Simulation summary

Sn substituting for Ni at the Σ3 (112)[1-10] symmetric tilt grain boundary in NiAl with the CsCl structure (replacing the most tightly squeezed nickel atom, one solute atom for every 0.80 nm²) was studied in DFT (r2SCAN) (remark: not checked against measurements), where its segregation energy from a substitutional site in bulk NiAl (negative if bound) equals 0.27 eV.